La2BiInO7 (Imma), holes | r²SCAN with spin–orbit coupling | Seebeck coefficient at 900 K (doping 1e+18 per cm³) 696 μV/K | Seebeck coefficient at 900 K (doping 1e+19 per cm³) 499 μV/K | Seebeck coefficient at 900 K (doping 1e+20 per cm³) 303 μV/K | Seebeck coefficient at 900 K (doping 1e+21 per cm³) 118 μV/K
Cu2 Se4 Si1 Zn1 (No. 82), holes | r²SCAN with spin–orbit coupling (remark: The undoped crystal's own electrons and holes change the coefficient by 10 μV/K or more up to 10¹⁸ per cm³ at 900 K, and the second set's often at heavier doping and lower temperature too. Those values hang on the gap, and on giving electrons and holes the same relaxation time. r2SCAN usually makes a gap too narrow. HSE06 gives these bands a gap of 1.87 eV) | Seebeck coefficient at 900 K (doping 1e+18 per cm³) 728 μV/K | Seebeck coefficient at 900 K (doping 1e+19 per cm³) 558 μV/K | Seebeck coefficient at 900 K (doping 1e+20 per cm³) 362 μV/K | Seebeck coefficient at 900 K (doping 1e+21 per cm³) 181 μV/K
Ba2 H7 O7 Tl1 (No. 15), n-type carriers | HSE06 with spin–orbit coupling | Seebeck coefficient at 900 K (doping 1e+18 per cm³) -553 μV/K | Seebeck coefficient at 900 K (doping 1e+19 per cm³) -356 μV/K | Seebeck coefficient at 900 K (doping 1e+20 per cm³) -172 μV/K
lautite (CuAsS), n-type carriers | HSE06 with spin–orbit coupling | Seebeck coefficient at 900 K (doping 1e+18 per cm³) -188 μV/K | Seebeck coefficient at 900 K (doping 1e+19 per cm³) -408 μV/K | Seebeck coefficient at 900 K (doping 1e+20 per cm³) -264 μV/K | Seebeck coefficient at 900 K (doping 1e+21 per cm³) -92 μV/K
Ag1 Cs2 S4 Ta1 (No. 70), holes | HSE06 with spin–orbit coupling | Seebeck coefficient at 900 K (doping 1e+18 per cm³) 784 μV/K | Seebeck coefficient at 900 K (doping 1e+19 per cm³) 586 μV/K | Seebeck coefficient at 900 K (doping 1e+20 per cm³) 388 μV/K | Seebeck coefficient at 900 K (doping 1e+21 per cm³) 191 μV/K
HPC-Bi<sub>2</sub>O<sub>3</sub>, holes | HSE06 with spin–orbit coupling | Seebeck coefficient at 900 K (doping 1e+18 per cm³) 741 μV/K | Seebeck coefficient at 900 K (doping 1e+19 per cm³) 542 μV/K | Seebeck coefficient at 900 K (doping 1e+20 per cm³) 344 μV/K | Seebeck coefficient at 900 K (doping 1e+21 per cm³) 143 μV/K
Al2SnO(BO3)2 (R32), electrons | HSE06 with spin–orbit coupling | Seebeck coefficient at 900 K (doping 1e+18 per cm³) -786 μV/K | Seebeck coefficient at 900 K (doping 1e+19 per cm³) -588 μV/K | Seebeck coefficient at 900 K (doping 1e+20 per cm³) -389 μV/K | Seebeck coefficient at 900 K (doping 1e+21 per cm³) -190 μV/K
Rb2ZrF6 (P-3m1), holes | HSE06 with spin–orbit coupling (remark: The holes are so heavy that they may hop rather than move in bands, which the calculation assumes) | Seebeck coefficient at 900 K (doping 1e+18 per cm³) 950 μV/K | Seebeck coefficient at 900 K (doping 1e+19 per cm³) 752 μV/K | Seebeck coefficient at 900 K (doping 1e+20 per cm³) 553 μV/K | Seebeck coefficient at 900 K (doping 1e+21 per cm³) 355 μV/K